Task: estimate the DFT (PBEsol) result for a neutral Se vacancy in Na2SeO4 (Fddd) (28-atom cell, from the pure elements) (remark: doubtful: it includes the strain energy of another functional's geometry).
Answer: E_f 10.93 eV

Q: What does DFT (PBE) give for the (10-10) surface of delta-AuSn (P6₃/mmc) (11.5 Å thick)?
A: The work function Φ is 4.28 eV.

Task: estimate the PET-OMat-S (machine-learned potential) result for K substituting for Ba in BaSrTiSnO6 (F-43m) (1 in 4).
Answer: substitution energy 3.73 eV

Q: What does RPBE give for the (1 0 0) surface of ordered InSe₀.₅S₀.₅ (Pmn2₁) (6.0 Å thick)?
A: The valence band maximum below the vacuum level is 5.26 eV.

Q: What does DFT (PBEsol) give for ordered Sc₀.₈Ga₀.₂N (C2/m) (remark: without LO-TO splitting)?
A: The highest-frequency Γ mode without LO–TO splitting is 622 1/cm.

Task: estimate the PBEsol+D3(BJ) result for the (11-20) surface of Bi-I (4.6 Å thick).
Answer: computed Eg 0.00 eV
Measurements on bulk Bi (R-3m) find a smallest direct gap of 0.01 eV (0 K, L-point gap of a semimetal, indirect band overlap).

Q: What does DFT (PBEsol) give for Bi1 In1 O8 Sb1 Ta1 (Cm)?
A: The density ρ is 7.716 g/cm3, the ⟨dNN⟩ is 2.008 Å, the a is 15.30 Å, the cell parameter along the b axis is 3.881 Å, the unit cell dimension c is 5.475 Å and the cell angle beta (conventional cell) is 92.19 deg.

Q: What does rev-vdW-DF2 give for a neutral I vacancy (site 1 of 2) in Ge3Br2I4 (P-3m1) (36-atom cell)?
A: The avg. 1NN radial relaxation around the defect (+ outward, − inward) is -0.192 Å and the maximum displacement of a host atom from its unrelaxed position is 0.255 Å.

Task: estimate the DFT (PBE) result for the (0001) surface of α-Rh₂O₃ (4.7 Å thick).
Answer: work function Φ 5.14 eV

Q: What does DFT (PBEsol) give for CoAl (P63/mmc)?
A: The net magnetization is 0.28 μB per atom.

Task: estimate the PBE+D3(BJ) result for a two-dimensional structure of S1 Se1 Zr1 (P-3m1) (2 ML).
Answer: valence band maximum below the vacuum level 5.75 eV

Q: What does DFT (PBE) give for a neutral Te vacancy (site 3 of 3) in Cd8SSeTe6 (Pmm2) (32-atom cell)?
A: The computed largest Eg near the Fermi energy is 0.971 eV and the computed electronic gap between occupied and empty levels is 0.971 eV.

Task: estimate the DFT (PBEsol) result for a (100) thin film of Hf1 O2 (~12 Å thick, outermost O replaced by Se).
Answer: CBM depth below vacuum 5.01 eV

Task: estimate the PET-MAD-S 1.6 (machine-learned potential) result for K_Ba in Al4 Ba1 (I4/mmm) (1 out of 5).
Answer: substitution energy 1.62 eV

Task: estimate the DFT (PBEsol) result for W_Zr in FeB-type ZrSi (with 25% tungsten).
Answer: DOS within ~0.4 eV of EF 0.510 states/eV per atom

Q: What does DFT (PBEsol) give for a two-dimensional structure of ordered In₀.₅Ga₀.₅S₀.₅Se₀.₅ (remark: doubtful)?
A: The CBM depth below vacuum is 3.97 eV.